First-principles data

DFT-r2SCAN run on one N atom replacing one O atom in amorphous Ga-Zn oxide (Ga:Zn atomic ratio 2:1), at an O site with original Ga–O bonds of 1.85 and 2.03 Å and Zn–O bonds of 2.12 and 2.15 Å, E_F at the CBM, referenced to ½N₂ and ½O₂ (remark: a learned potential made the glass; not checked against measurements, and a related check on crystals missed; a single hole may be bound too weakly; one site in one model) finished: formation energy in charge state 0 = 4.61 eV
rev-vdW-DF2 run on Al(N(CH₃)₂)2(acac)* → Al(N(CH₃)₂)2* + acac* on the Al/Rh-terminated RhAl(110) surface, acac: acetylacetonate (remark: this method puts whole depositions too far uphill) finished: Δ_rE for separately adsorbed species = 0.37 eV
LAK with a full core hole on r2SCAN geometries run on amorphous In-Ga-Zn oxide (In:Ga:Zn = 4:2:3), O atom (neighbours Zn at 1.95 Å (which has 5 O), In at 2.14 Å (5 O), In at 2.26 Å (5 O), In at 2.28 Å (5 O)), defect-free, quenched sample 3, 1 eV broadening, energy scale calibrated to ZnO's measured peak (remark: such values missed their lab check; a learned potential made the glass) finished: O K-edge absorption onset at a cross section of 0.25 Mb = 531.60 eV, centre of gravity of the oxygen K-edge X-ray absorption spectrum over 528–548 eV = 538.33 eV, 1st peak energy in O K-XANES (of 4 peaks) = 533.2 eV, O K-edge XAS peak position (peak 2 of 4) = 534.6 eV, oxygen K-edge NEXAFS peak position (3rd peak out of 4) = 537.2 eV, location of the 4th of 4 maxima in the O K-edge absorption cross-section = 542.0 eV
ωB97M-V//ωB97X-D3(BJ) run on the gas-phase dissociation HfH2Cl2 → HfHCl2 + H (remark: not checked against measurements) finished: ΔE_diss(0 K) = 3.32 eV
DFT-HSE06 run on Si dangling bond (backed by two Si and one O) with P in place of the Si near the interface of HfO2 on Si(001), 0.5 Å below the upper HfO₂/Si(001) interface (interface 1), in the Si (remark: one site in one model) finished: M_tot (spin) for charge state 0 = 0.00 μ_B, shortest bond length of the P atom, to O, charge state 0 = 1.663 Å, IAO-based partial atomic charge on P at total charge 0 = 0.34 e
CCSD(T) with measured sublimation enthalpies run on the reaction MoBr4(g) + 4 SiH(CH3)3(g) → Mo(s) + 4 SiBr(CH3)3(g) + 2 H2(g) finished: reaction enthalpy ΔH at T = 298 K = -4.22 eV
r2SCAN+rVV10 run on HfO₂ (Pbcn, SG 60) with silicon at 6.25% of cation sites, epitaxial constraint: polar phase (001), biaxial strain -2%, orientation of lowest energy for this phase, 1 SQS, Hf₃₀Si₂O₆₄ finished: volume per cation site = 35.37 Å³, mean in-plane stress (tensile positive) = 1.6 GPa
DFT (LDA) run on Ti-substituted HfO₂ with the tetragonal P42/nmc structure and an Ti cation fraction of 6.25%, epitaxial constraint: polar phase (001), biaxial strain 0%, orientation of lowest energy for this phase, 1 SQS, Hf₃₀Ti₂O₆₄ (remark: the same calculation in r2SCAN+rVV10 missed its lab check; the tetragonal cell is distorted, and is tetragonal only on average) finished: ε_r^S (static, mean) = 31.2, static κ normal to the film at fixed strain, in-plane fourfold axis = 38.1, lowest principal static dielectric constant at constant strain = 19.5, middle eigenvalue of the static dielectric tensor at fixed strain = 34.8, ε_max^S (static, largest principal value) = 39.2